Calculated properties

When tantalum trialuminide (space group I4/mmm) (TiAl3-type (D022) structure, pulled in tension along [001] under a constant hydrostatic pressure of 4 GPa, other stresses allowed to relax, with stress and strain zeroed at the pressurized state) is calculated with r2SCAN meta-GGA, the ΔH at tensile strain ε = 15% is 257.5 meV per atom.

We ran r2SCAN meta-GGA on tungsten monocarbide (space group P-6m2) (structure type WC, [2-1-10] tensile test with a constant 2 GPa equal triaxial tensile prestress, otherwise relaxed, stress and strain zeroed after prestressing) and found that its ΔH at tensile strain ε = 1% is 2.0 meV per atom, its ΔH at tensile strain ε = 2.5% is 12.1 meV per atom, its ΔH at tensile strain ε = 5% is 45.7 meV per atom, its ΔH at tensile strain ε = 7.5% is 96.8 meV per atom, its ΔH at tensile strain ε = 10% is 162.9 meV per atom and its ΔH at tensile strain ε = 12.5% is 240.4 meV per atom.

When BAs (space group F-43m) (under a constant hydrostatic pressure of 4 GPa, in tension along [111], other stresses relaxed, stress and strain counted from the hydrostatic state) is calculated with r2SCAN meta-GGA, the ΔH at tensile strain ε = 1% is 1.5 meV per atom, the ΔH at tensile strain ε = 2.5% is 9.2 meV per atom, the ΔH at tensile strain ε = 5% is 35.2 meV per atom, the ΔH at tensile strain ε = 7.5% is 75.4 meV per atom, the ΔH at tensile strain ε = 10% is 127.1 meV per atom and the ΔH at tensile strain ε = 12.5% is 187.3 meV per atom.

We ran r2SCAN meta-GGA on InAs (space group F-43m) (under a constant hydrostatic tension of 2 GPa, in tension along [111], other stresses relaxed, stress and strain counted from the hydrostatic state) and found that its ΔH at tensile strain ε = 14.1% is 127.5 meV per atom, its ΔH at tensile strain ε = 15% is 140.8 meV per atom, its ΔH at tensile strain ε = 16.2% is 158.4 meV per atom and its ΔH at tensile strain ε = 17.5% is 175.3 meV per atom.

When GaSb (space group F-43m) (under a constant hydrostatic pressure of 4 GPa, in tension along [100], other stresses relaxed, stress and strain counted from the hydrostatic state) is calculated with r2SCAN meta-GGA, the ΔH at tensile strain ε = 15% is 134.7 meV per atom, the ΔH at tensile strain ε = 17.5% is 181.5 meV per atom, the ΔH at tensile strain ε = 20% is 233.2 meV per atom, the ΔH at tensile strain ε = 22.5% is 288.1 meV per atom, the ΔH at tensile strain ε = 25% is 345.3 meV per atom and the ΔH at tensile strain ε = 26.5% is 380.0 meV per atom.